When P4 Pd2 Sr3 (space group C2/m, #12) is calculated with DFT-r2SCAN, the shortest P–P distance is 2.26 angstrom, the Pd–P nearest-neighbor distance is 2.35 angstrom and the Sr–P nearest-neighbor distance is 3.19 angstrom.
When Ir1 Mn1 O6 (space group C2, #5) is calculated with r²SCAN+rVV10, the Mn–O nearest-neighbor distance is 1.85 angstrom and the Ir–O nearest-neighbor distance is 1.87 angstrom.
We ran DFT-r2SCAN on Mg7 Sn5 (space group C2/m, #12) and found that its Mg–Sn nearest-neighbor distance is 2.81 angstrom.
We ran DFT-r2SCAN on Li4 Np1 S8 U3 (space group R-3m, #166) and found that its Li–S nearest-neighbor distance is 2.74 angstrom, its U–S nearest-neighbor distance is 2.79 angstrom and its Np–S nearest-neighbor distance is 2.81 angstrom.
We ran r²SCAN+rVV10 on In1 P1 Sr1 (space group P4/nmm, #129) and found that its In–P nearest-neighbor distance is 2.45 angstrom and its Sr–P nearest-neighbor distance is 3.06 angstrom.
We ran DFT-r2SCAN on MgZr4SnC2 (space group P-6m2) and found that its Zr–C nearest-neighbor distance is 2.30 angstrom, its Zr–Sn nearest-neighbor distance is 3.11 angstrom and its Mg–Zr nearest-neighbor distance is 3.34 angstrom.
When WNi2Pt2 (space group C2/m) is calculated with DFT-r2SCAN, the shortest Ni–Ni distance is 2.57 angstrom, the Ni–Pt nearest-neighbor distance is 2.60 angstrom and the W–Ni nearest-neighbor distance is 2.60 angstrom.
When Zr3NiCu2 (space group Cmmm) is calculated with DFT-r2SCAN, the Zr–Ni nearest-neighbor distance is 2.72 angstrom and the Zr–Cu nearest-neighbor distance is 2.76 angstrom.
When As2 Ra1 Si1 (space group I-42d, #122) is calculated with r²SCAN+rVV10, the Si–As nearest-neighbor distance is 2.37 angstrom and the Ra–As nearest-neighbor distance is 3.39 angstrom.
We ran r²SCAN+U on Cl6 Hg1 Pu1 Tl2 (space group R3, #146) and found that its Pu–Cl nearest-neighbor distance is 2.61 angstrom, its Tl–Cl nearest-neighbor distance is 3.19 angstrom and its Tl–Hg nearest-neighbor distance is 3.51 angstrom.
We ran r²SCAN+rVV10 on Tl2InCl3 (space group Cmcm) and found that its In–Cl nearest-neighbor distance is 2.71 angstrom and its Tl–Cl nearest-neighbor distance is 3.07 angstrom.
When CoNi3 (space group P4/mmm) is calculated with DFT-r2SCAN, the shortest Co–Co distance is 2.45 angstrom and the shortest Ni–Ni distance is 2.45 angstrom.